Simulation summary

The band of the wag of H bonded to Hf and Si (mixed with the bend of OH bonded to two Hf; the lower in wavenumber of 2 such; one mode per cell) at the reacting site after the step O-H* + SiH3(NSi2H6) → O-SiH3* + disilazane on hydroxylated (-111) surface of monoclinic HfO2 with 2.3 terminal OH/nm² and 2.3 bridging OH/nm² (A_cell = 1.3 nm²) was studied in PBEsol (remark: not checked against measurements; the product may have lower forms), where its IR intensity per cell with the field normal to the surface equals 0.6 km/mol.
Within LAK on r²SCAN geometries, an O atom (bonded to 2 In and 2 Zn; 3.58 Å from the defect) at an O vacancy (charge 0; the missing O was bonded to 1 In and 3 Zn; nearest metals In at 1.4 Å, Zn at 1.9 Å, Zn at 2.0 Å, Zn at 2.2 Å and Zn at 3.2 Å) in amorphous indium gallium zinc oxide with an atomic ratio of In:Ga:Zn = 2:1:3 (remark: such values missed their lab check; a learned potential made the glass) is found to have a ¹⁷O quadrupolar coupling constant C_Q of -2.84 MHz.
Within r2SCAN, Si hopping between interstitial positions in W2N (I4_1/amd) is found to have a net Bader charge of the Si atom in the transition state of -0.17 e, a m_Si at the TS of 0 Bohr magnetons, a saddle-point relaxation volume of 25.5 Å³, a shortest Si–W separation in the transition-state geometry of 2.29 angstrom and a shortest Si–N separation in the transition-state geometry of 2.84 angstrom.
Within r²SCAN on PBEsol geometries, random substitution of aluminum by silicon in CuAl2 (I4/mcm) (Al-site fraction 4%, overall site fraction 2.9/100) is found to have an electronic density of states at the Fermi energy, N(E_F) of 0.30 states/(eV atom).